Calculated properties

| compound | system | method | remark | result |
|---|---|---|---|---|
| amorphous Si3N4 with 4.3 NH2 and 4.3 NH per nm² | reaction Ru(tmm)(CO)3 → Ru(tmm)(CO)2* + CO (Ru(tmm)(CO)3 = tricarbonyl(trimethylenemethane)ruthenium) at a full inhibitor layer of butanal (bound by butanal → C4H8O*; 0.9 per nm²), 1.16 nm² cell, gas at 10 Pa | transition-state theory on r²SCAN+rVV10 | not checked against measurements; an unconfirmed saddle; its edge-sharing tetrahedra may be unusually reactive; one patch of a glass that a learned potential made; the slab has a lower form; with estimated vibrations | Arrhenius parameter Ea for the rate constant from the adsorbed state at 250 °C 1.67 eV; log10(ν / s⁻¹) of the reaction out of the adsorbed state at 250 °C 13.5; lg(k/s⁻¹) for the reaction starting from the adsorbed state, 250 °C -2.5; log10 of the reverse rate constant in s⁻¹ at 250 °C 3.6; log10 γ (γ = reaction probability per collision) at 250 °C -13.9 |
| amorphous HfO2 with 6.7 OH per nm² | reaction O-[C6H15Si]* + HfCp(NMe2)3 → O-Hf(C5H5)(NMe2)2* + [C6H15Si]NMe2 (HfCp(NMe2)3 = (cyclopentadienyl)tris(dimethylamido)hafnium) at a full inhibitor layer of butyl(dimethylamino)dimethylsilane (bound by SiMe2(nBu)(NMe2) + H* → SiC6H15* + C2H7N; 2.5 per nm²), 1.19 nm² cell, gas at 10 Pa | transition-state theory on optB88-vdW//r²SCAN+rVV10 | not checked against measurements; from a constrained structure, not a true saddle; one patch of a glass that a learned potential made; with estimated vibrations | Arrhenius parameter Ea for the rate constant from the adsorbed state at 250 °C 4.47 eV; lg(k/s⁻¹) for the reaction starting from the adsorbed state, 250 °C -35.0; log10 γ (γ = reaction probability per collision) at 250 °C -44.9 |
| a-SiO2 with a surface OH coverage of 4.1 per nm² | reaction O-H* + Mo(cht)(CO)3 → O-Mo(CO)3(cht·H)* (Mo(cht)(CO)3 = tricarbonyl(cycloheptatriene)molybdenum) at a full inhibitor layer of acetic acid (bound by AcOH + OH* → C2H3O2* + H2O; 3.4 per nm²), less one molecule per cell,, surface cell area 1.45 nm², p = 10 Pa | transition-state theory on HSE06-D3(BJ)//r²SCAN+rVV10 | not checked against measurements; one patch of a glass that a learned potential made; the slab has a lower form; with estimated vibrations | Arrhenius parameter Ea for the rate constant from the adsorbed state at 250 °C 1.22 eV; lg(k/s⁻¹) for the reaction starting from the adsorbed state, 250 °C -0.2; log10 of the reverse rate constant in s⁻¹ at 250 °C 4.7; log10(r_fwd / s⁻¹) per site at 250 °C, reverse reaction neglected -6.9 |
| 4H-SiC(0001) surface with one OH group bonded to each topmost Si | reaction O-H* + SiMe3(NMe2) → O-SiMe3* + HNMe2 (SiMe3(NMe2) = (dimethylamino)trimethylsilane), surface cell area 0.98 nm², p = 10 Pa | transition-state theory on r²SCAN+rVV10 | this method missed its lab check on sticking probabilities; a higher saddle may lie on the way; on the hexagonally stacked one of this polytype's two terraces | Arrhenius parameter Ea for the rate constant from the adsorbed state at 250 °C 1.70 eV; log10(ν / s⁻¹) of the reaction out of the adsorbed state at 250 °C 8.6; lg(k/s⁻¹) for the reaction starting from the adsorbed state, 250 °C -7.8; log10 of the reverse rate constant in s⁻¹ at 250 °C -8.5; log10 γ (γ = reaction probability per collision) at 250 °C -20.5 |
| bare W(110) slab | reaction AlEt3 → AlEt2* + Et* (AlEt3 = triethylaluminium) at a full inhibitor layer of (dimethylamino)trimethylsilane (bound by SiMe3(NMe2) → SiC5H14N* + ½ H2; 2.0 per nm²), less one molecule per cell,, surface cell area 1.48 nm², p = 10 Pa | transition-state theory on r²SCAN+rVV10 | not checked against measurements; with estimated vibrations | Arrhenius parameter Ea for the rate constant from the adsorbed state at 250 °C 0.28 eV; log10(ν / s⁻¹) of the reaction out of the adsorbed state at 250 °C 13.0; lg(k/s⁻¹) for the reaction starting from the adsorbed state, 250 °C 10.4; log10 of the reverse rate constant in s⁻¹ at 250 °C 10.2; log10(r_fwd / s⁻¹) per site at 250 °C, reverse reaction neglected 4.3 |
| bare TiN(100) | reaction MoF6 → MoF6* (between the inhibitors) at a full inhibitor layer of ethanol (bound by EtOH → C2H5O* + ½ H2; 6.7 per nm²), 1.78 nm² cell, gas at 10 Pa | transition-state theory on r²SCAN+rVV10 | not checked against measurements; each molecule is taken to wait as the bound ion; from a constrained structure, not a true saddle; its electronic state is in doubt; the adsorbed precursor is ionized, so this holds only at about one per cell; the top may be a constrained point on the way into the layer; with estimated vibrations | Arrhenius parameter Ea for the rate constant from the adsorbed state at 400 °C 0.94 eV; log10(ν / s⁻¹) of the reaction out of the adsorbed state at 400 °C 12.2; lg(k/s⁻¹) for the reaction starting from the adsorbed state, 400 °C 5.1; log10(r_fwd / s⁻¹) per site at 400 °C, reverse reaction neglected 4.0 |
| a-TiO2 with a surface OH coverage of 4.1 per nm² | reaction O-H* + Ti(NMe2)4 → O-Ti(NMe2)3* + HNMe2 (Ti(NMe2)4 = tetrakis(dimethylamido)titanium) at a full inhibitor layer of bis(dimethylamino)dimethylsilane (bound by SiMe2(NMe2)2 + H* → SiC4H12N* + C2H7N; 2.0 per nm²), less one molecule per cell,, surface cell area 1.46 nm², p = 10 Pa | transition-state theory on r²SCAN+rVV10 | not checked against measurements; an unconfirmed saddle; one patch of a glass that a learned potential made; with estimated vibrations | Arrhenius parameter Ea for the rate constant from the adsorbed state at 250 °C 0.83 eV; log10(ν / s⁻¹) of the reaction out of the adsorbed state at 250 °C 13.1; lg(k/s⁻¹) for the reaction starting from the adsorbed state, 250 °C 5.1; log10 of the reverse rate constant in s⁻¹ at 250 °C 3.4; log10 γ (γ = reaction probability per collision) at 250 °C -5.6 |
| a-Al2O3 with a surface OH coverage of 7.2 per nm² | reaction O-H* + Ru(PhEt)(Et-chd) → O-Ru(PhEt)(Et-chd·H)* (Ru(PhEt)(Et-chd) = (1-ethyl-1,4-cyclohexadiene)(ethylbenzene)ruthenium), surface cell area 1.11 nm², p = 10 Pa | transition-state theory on ωB97M-V//r²SCAN+rVV10 | r2SCAN+rVV10 missed its lab check on sticking probabilities; a lower path may exist; crowded by its periodic images; one patch of a glass that a learned potential made; the slab has a lower form | Arrhenius parameter Ea for the rate constant from the adsorbed state at 250 °C 1.53 eV; lg(k/s⁻¹) for the reaction starting from the adsorbed state, 250 °C -2.5; log10 of the reverse rate constant in s⁻¹ at 250 °C 8.2; log10(r_fwd / s⁻¹) per site at 250 °C, reverse reaction neglected -5.2 |
| native cobalt oxide, modelled as wurtzite CoO(0001) with 5.7 bridging OH/nm² | reaction Ru(EtCp)2 → C14H17Ru* + H* (by C-H scission; Ru(EtCp)2 = bis(ethylcyclopentadienyl)ruthenium) at a full inhibitor layer of aniline (bound by aniline + OH* → C6H6N* + H2O; 3.6 per nm²), surface cell area 1.40 nm², p = 10 Pa | transition-state theory on rev-vdW-DF2//r²SCAN+rVV10 | not checked against measurements; an unconfirmed saddle; this method nearly closes the oxide's gap; with estimated vibrations | Arrhenius parameter Ea for the rate constant from the adsorbed state at 250 °C 1.54 eV; lg(k/s⁻¹) for the reaction starting from the adsorbed state, 250 °C -1.6; log10(r_fwd / s⁻¹) per site at 250 °C, reverse reaction neglected -10.9 |
| a-Ta2O5 with a surface OH coverage of 4.7 per nm² | reaction O-H* + Mo(NMe2)4 → O-Mo(NMe2)3* + HNMe2 (with further changes of bonds; Mo(NMe2)4 = tetrakis(dimethylamido)molybdenum), surface cell area 1.27 nm², p = 10 Pa | transition-state theory on r²SCAN+rVV10 | this method missed its lab check on sticking probabilities; a spin crossing wasn't calculated; one patch of a glass that a learned potential made; the path was followed in a higher electronic state; the slab has a lower form; with estimated vibrations | Arrhenius parameter Ea for the rate constant from the adsorbed state at 250 °C 1.00 eV; log10(ν / s⁻¹) of the reaction out of the adsorbed state at 250 °C 19.1; lg(k/s⁻¹) for the reaction starting from the adsorbed state, 250 °C 9.5; log10 γ (γ = reaction probability per collision) at 250 °C -0.1 |
| bare Mo(110) slab | reaction Mo(NMe2)4 → Mo(NMe2)3* + NMe2* (Mo(NMe2)4 = tetrakis(dimethylamido)molybdenum) at a full inhibitor layer of bis(dimethylamino)dimethylsilane (bound by SiMe2(NMe2)2 → SiC6H17N2* + ½ H2; 2.0 per nm²), less one molecule per cell,, surface cell area 1.54 nm², p = 10 Pa | transition-state theory on optB88-vdW//r²SCAN+rVV10 | not checked against measurements; from a constrained structure, not a true saddle; the inhibitors move aside, over an unknown barrier; with estimated vibrations | Arrhenius parameter Ea for the rate constant from the adsorbed state at 250 °C 0.27 eV; lg(k/s⁻¹) for the reaction starting from the adsorbed state, 250 °C 10.5; log10 of the reverse rate constant in s⁻¹ at 250 °C 6.8; log10(r_fwd / s⁻¹) per site at 250 °C, reverse reaction neglected 4.1 |
| Si(100) (2×1) reconstructed surface with every dimer atom capped by one H | reaction [C4H9O3P]H* + MoCl5 → [C4H9O3P]MoCl4* + HCl at a full inhibitor layer of butylphosphonic acid (bound by BuPO3H2 + H* → PC4H10O3* + H2; 5.1 per nm²), surface cell area 1.18 nm², p = 10 Pa | transition-state theory on rev-vdW-DF2//r²SCAN+rVV10 | not checked against measurements; from a constrained structure, not a true saddle; its electronic state is in doubt; the true top may be higher; with estimated vibrations | Arrhenius parameter Ea for the rate constant from the adsorbed state at 400 °C 2.71 eV; lg(k/s⁻¹) for the reaction starting from the adsorbed state, 400 °C -7.5; log10 γ (γ = reaction probability per collision) at 400 °C -20.0 |
| amorphous MoO3 with 4.1 OH per nm² (a model of molybdenum's native oxide) | reaction O-H* + HfCl4 → O-HfCl3* + HCl at a full inhibitor layer of butanethiol (bound by BuSH + OH* → C4H9S* + H2O; 4.1 per nm²), less one molecule per cell,, 1.46 nm² cell, gas at 10 Pa | transition-state theory on HSE06-D3(BJ)//r²SCAN+rVV10 | not checked against measurements; from a constrained structure, not a true saddle; one patch of a glass that a learned potential made; the products lie above the transition state; with estimated vibrations | Arrhenius parameter Ea for the rate constant from the adsorbed state at 250 °C 0.60 eV; lg(k/s⁻¹) for the reaction starting from the adsorbed state, 250 °C 7.4; log10 γ (γ = reaction probability per collision) at 250 °C -0.1 |
| bare Cu(111) slab | reaction HfCp(NMe2)3 → C11H22HfN3* + H* (by C-H scission; HfCp(NMe2)3 = (cyclopentadienyl)tris(dimethylamido)hafnium) at a full inhibitor layer of methanethiol (bound by MeSH → CH3S* + ½ H2; 6.1 per nm²), less one molecule per cell,, surface cell area 1.48 nm², p = 10 Pa | transition-state theory on rev-vdW-DF2//r²SCAN+rVV10 | not checked against measurements; an unconfirmed saddle; the inhibitors move aside, over an unknown barrier; with estimated vibrations | Arrhenius parameter Ea for the rate constant from the adsorbed state at 250 °C 0.85 eV; lg(k/s⁻¹) for the reaction starting from the adsorbed state, 250 °C 4.6; log10 γ (γ = reaction probability per collision) at 250 °C -8.3 |
| bare C54-TiSi2(001) | reaction [C4H9S]* + Ru(tmm)(CO)3 → [C4H9S]Ru(tmm)(CO)2* + CO (Ru(tmm)(CO)3 = tricarbonyl(trimethylenemethane)ruthenium) at a full inhibitor layer of butanethiol (bound by BuSH → C4H9S* + H*; 5.1 per nm²), less one molecule per cell,, 1.57 nm² cell, gas at 10 Pa | transition-state theory on optB88-vdW//r²SCAN+rVV10 | not checked against measurements; a higher saddle may lie on the way; an unconfirmed saddle; the slab has a lower form; with estimated vibrations | Arrhenius parameter Ea for the rate constant from the adsorbed state at 250 °C 1.73 eV; lg(k/s⁻¹) for the reaction starting from the adsorbed state, 250 °C -5.2; log10 γ (γ = reaction probability per collision) at 250 °C -17.0 |
| bare Ru(0001) slab | reaction PhPO3H2 → C6H6O3P* + H* (by O-H scission; PhPO3H2 = phenylphosphonic acid), surface cell area 1.01 nm², p = 10 Pa | transition-state theory on r²SCAN+rVV10 | this method missed its lab check on sticking probabilities | Arrhenius parameter Ea for the rate constant from the adsorbed state at 250 °C 0.08 eV; log10(ν / s⁻¹) of the reaction out of the adsorbed state at 250 °C 12.6; lg(k/s⁻¹) for the reaction starting from the adsorbed state, 250 °C 11.8; log10 of the reverse rate constant in s⁻¹ at 250 °C -0.3; log10 γ (γ = reaction probability per collision) at 250 °C 0.0 |
| amorphous WO3 slab with a surface OH density of 4.1 per nm², modeling the native oxide on tungsten | reaction O-H* + MoOF4 → O-MoOF3* + HF, surface cell area 1.46 nm², p = 10 Pa | transition-state theory on HSE06-D3(BJ)//r²SCAN+rVV10 | r2SCAN+rVV10 missed its lab check on sticking probabilities; an unconfirmed saddle; one patch of a glass that a learned potential made; with estimated vibrations | Arrhenius parameter Ea for the rate constant from the adsorbed state at 250 °C 0.44 eV; lg(k/s⁻¹) for the reaction starting from the adsorbed state, 250 °C 8.9; log10 of the reverse rate constant in s⁻¹ at 250 °C 12.8; log10 γ (γ = reaction probability per collision) at 250 °C -0.3 |